DFT results

[r²SCAN+rVV10] LiBiCdCl6 in P312, trigonal: electron density-of-states effective mass = 0.88 m₀, electron effective mass in the lightest direction = 0.42 m₀, heaviest principal electron mass = 0.66 m₀, energy of the next band above the CBM at the same k-point, relative to the CBM = 1.12 eV, valence-band DOS effective mass = 6.64 m₀, mh* along the lightest direction = 1.16 m₀
[PBE] Rh3Au/Os(0001) at +0.7% strain, 150 °C, 10000 Pa: lowest energy of exchange with the subsurface layer = 1.01 eV, E_act for O + H = 1.21 eV, log10(cleaning time/s) = 0.16
[DFT (r2SCAN)] RhIrB2 in P-6m2, hexagonal: calculated band gap = 0.00 eV
[DFT (r2SCAN)] La2O2ICl in P4mm, tetragonal, face: (0 0 1): proportion of the equilibrium crystal habit covered by {001} faces = 76 %
[HSE (33% exact exchange) defect energies in mass action] crystal of GaAs with magnesium doping of 10^16.4 per cm³, thermally annealed at 400 °C following 500 °C growth at anion share 0.5 under hydrogen at 10^−1 bar: log10 hole carrier concentration (cm-3) = 16.39, supersaturation Δμ = -0.344 eV
[hybrid DFT (HSE06)] inverse perovskite LiBaH3: calculated direct band gap = 3.65 eV
[DFT (r2SCAN)] ZrGa3(101) in I4/mmm, tetragonal: work function Φ = 4.46 eV
[DFT (r2SCAN)] Re10Ga11Si9 in P4, tetragonal: heat of formation = -0.27 eV atom⁻¹
[hybrid DFT (HSE06)] UMoO6 in P-1: calculated direct band gap = 3.02 eV
[r²SCAN+D4] GeS in Pca21, orthorhombic: ρ = 3.72 g/cm³, energy above the convex hull of competing phases = 69 meV/atom; vs expt.: GeS (amorphous): density 3.31 g/cm³
[DFT (r2SCAN)] Sr2DyCu3O6 in P4/mmm, tetragonal (remark: 4f moments left out): maximum magnetic moment on an individual atom = 0.50 Bohr magnetons, μ_0M_s = 0.00 T, energy by which FM order is favored over the best competing order = -65 meV per magnetic atom
[r²SCAN] gallium-doped silicon grown at 900 °C with a dopant concentration of 10^19.63 cm⁻³: log10 hole carrier concentration (cm-3) = 19.63, supersaturation Δμ = -0.200 eV